First-principles data

At the isotropic Eliashberg theory in r²SCAN level, the Mg-Pt compound MgPt7 (Fm-3m, #225) shows a superconducting temperature by isotropic Eliashberg theory of 0.6 K. At the isotropic Eliashberg theory in r²SCAN level, the La-Mg-Pd compound LaMg4Pd (Cmcm, #63) (spin-orbit: if heavy) shows a superconducting temperature by isotropic Eliashberg theory of 0.7 K. At the isotropic Eliashberg theory in r²SCAN level, ScZr3O (scandium zirconium oxide) (Pm-3m, #221) shows a superconducting temperature by isotropic Eliashberg theory of 7.0 K. At the isotropic Eliashberg theory in r²SCAN level, Y5GaS4 (yttrium gallium sulfide) (I4/m, #87) shows a superconducting temperature by isotropic Eliashberg theory of 0.0 K. At the isotropic Eliashberg theory in r²SCAN level, CaLa2Ru6P6 (Immm) shows a superconducting temperature by isotropic Eliashberg theory of 1.7 K. At the isotropic Eliashberg theory in r²SCAN level, Pd4Ga3Ge (palladium gallium germanide) (R3, #146) shows a superconducting temperature by isotropic Eliashberg theory of 0.0 K. According to isotropic Eliashberg theory in r²SCAN, Zr5C4O (R-3m, #166) has a superconducting temperature by isotropic Eliashberg theory of 20.3 K. According to isotropic Eliashberg theory in r²SCAN, Ti3Si2 (P4/mbm) has a superconducting temperature by isotropic Eliashberg theory of 0.0 K. According to isotropic Eliashberg theory in PBEsol, Ca2Rh3Ge (R-3m) has a superconducting temperature by isotropic Eliashberg theory of 0.1 K. According to isotropic Eliashberg theory in r²SCAN, Sc5NbN4 (C2/m) has a superconducting temperature by isotropic Eliashberg theory of 0.0 K. According to Eliashberg theory (on r²SCAN's linear response, with PBEsol's spin-orbit correction), Pb4As3 (lead arsenide) (R-3m, #166) (spin-orbit: if heavy) has a superconducting temperature by isotropic Eliashberg theory of 1.4 K, a superconducting temperature by anisotropic Eliashberg theory in r2SCAN, with any correction for spin-orbit coupling of 1.5 K, an electron-phonon coupling λ of 0.60, a logarithmic mean energy of the phonons that couple in r2SCAN, with any correction for spin-orbit coupling of 8.4 meV, a Sommerfeld coefficient γ in r2SCAN, with any correction for spin-orbit coupling of 9.48 mJ/(mol K²) and a London penetration depth without defects in r2SCAN, with any correction for spin-orbit coupling of 67 nm. According to isotropic Eliashberg theory in PBEsol, ScHf2N3 (scandium hafnium nitride) (P-3m1, #164) has a superconducting temperature by isotropic Eliashberg theory of 2.7 K. At the isotropic Eliashberg theory in r²SCAN level, HfTi5N5 (hafnium titanium nitride) (C2/m, #12) shows a superconducting temperature by isotropic Eliashberg theory of 2.8 K. At the isotropic Eliashberg theory in r²SCAN level, CsCl-type RuAl shows a superconducting temperature by isotropic Eliashberg theory of 0.2 K. According to Eliashberg theory (on r²SCAN's linear response, with PBEsol's spin-orbit correction), the Y-Pd-Au compound YPdAu2 (P4/mmm, #123) (spin-orbit: if heavy) has a superconducting temperature by isotropic Eliashberg theory of 1.3 K, a superconducting temperature by anisotropic Eliashberg theory in r2SCAN, with any correction for spin-orbit coupling of 1.4 K, an electron-phonon coupling λ of 0.74, a logarithmic mean energy of the phonons that couple in r2SCAN, with any correction for spin-orbit coupling of 4.1 meV, a Sommerfeld coefficient γ in r2SCAN, with any correction for spin-orbit coupling of 8.41 mJ/(mol K²) and a London penetration depth without defects in r2SCAN, with any correction for spin-orbit coupling of 48 nm. At the isotropic Eliashberg theory in r²SCAN level, Ho2Ga3Si (holmium gallium silicide) (P6/mmm, #191) (spin-orbit: if heavy) shows a superconducting temperature by isotropic Eliashberg theory of 0.6 K. At the Eliashberg theory (on r²SCAN's linear response, with PBEsol's spin-orbit correction) level, the Hf-Sn compound Hf3Sn (P6_3/mmc, #194) (spin-orbit: if heavy) shows a superconducting temperature by isotropic Eliashberg theory of 2.4 K, a superconducting temperature by anisotropic Eliashberg theory in r2SCAN, with any correction for spin-orbit coupling of 2.6 K, an electron-phonon coupling λ of 0.68, a logarithmic mean energy of the phonons that couple in r2SCAN, with any correction for spin-orbit coupling of 9.2 meV, a Sommerfeld coefficient γ in r2SCAN, with any correction for spin-orbit coupling of 11.47 mJ/(mol K²) and a London penetration depth without defects in r2SCAN, with any correction for spin-orbit coupling of 83 nm. At the isotropic Eliashberg theory in PBEsol level, PdSb2 (palladium antimonide) (Pa-3, #205) shows a superconducting temperature by isotropic Eliashberg theory of 0.0 K. In the lab, it shows a superconducting temperature of 1.25 K. At the isotropic Eliashberg theory in PBEsol level, Y3Ir3Zn (Cmcm) shows a superconducting temperature by isotropic Eliashberg theory of 0.4 K. At the isotropic Eliashberg theory in PBEsol level, PrPdAl (P-62m) shows a superconducting temperature by isotropic Eliashberg theory of 0.9 K. According to isotropic Eliashberg theory in r²SCAN, LiCu2Si (lithium copper silicide) (Fm-3m, #225) has a superconducting temperature by isotropic Eliashberg theory of 0.0 K. At the isotropic Eliashberg theory in r²SCAN level, the Zr-Rh-In compound Zr3Rh3In (Cmcm, #63) shows a superconducting temperature by isotropic Eliashberg theory of 0.5 K. At the Eliashberg theory (on r²SCAN's linear response, with PBEsol's spin-orbit correction) level, HfTaSe (P4/nmm) (spin-orbit: if heavy) shows a superconducting temperature by isotropic Eliashberg theory of 5.0 K, a superconducting temperature by anisotropic Eliashberg theory in r2SCAN, with any correction for spin-orbit coupling of 5.7 K, an electron-phonon coupling λ of 0.76, a logarithmic mean energy of the phonons that couple in r2SCAN, with any correction for spin-orbit coupling of 13.9 meV, a Sommerfeld coefficient γ in r2SCAN, with any correction for spin-orbit coupling of 9.85 mJ/(mol K²) and a London penetration depth without defects in r2SCAN, with any correction for spin-orbit coupling of 80 nm. At the Eliashberg theory (on r²SCAN's linear response, with PBEsol's spin-orbit correction) level, Hf2ZrN (hafnium zirconium nitride) (C222_1, #20) (spin-orbit: if heavy) shows a superconducting temperature by isotropic Eliashberg theory of 0.0 K, a superconducting temperature by anisotropic Eliashberg theory in r2SCAN, with any correction for spin-orbit coupling of 0.0 K, an electron-phonon coupling λ of 0.23, a logarithmic mean energy of the phonons that couple in r2SCAN, with any correction for spin-orbit coupling of 15.4 meV, a Sommerfeld coefficient γ in r2SCAN, with any correction for spin-orbit coupling of 3.20 mJ/(mol K²) and a product of λ and the phonons' mean square energy in r2SCAN, with any correction for spin-orbit coupling of 140 meV².